Computed values

Fe1 Ir2 Mg1 [Fm-3m], Ir_Mg^× defect, periodic cell with 32 atoms by AM05 -> average DOS within approximately ±0.4 eV of the Fermi level 0.649 states/eV per atom, spin polarisation of the electronic states near the Fermi level 19.65 %, net spin magnetic moment per cell 34.28 μ_B, largest atomic spin magnetic moment 3.180 μ_B